Simulation summary

compound; space group; case; method; E_vac − EF [eV]
TiV15O24; P1; (011)-oriented surface, terminated by 4 O over 4 V, 4 O, 4 V, 4 O, 4 O and 4 V; r²SCAN; 3.8
Mg6GaGe2; Immm; (001) surface, ending in half a plane of Mg2Ga over Mg2Ge; r²SCAN; 3.8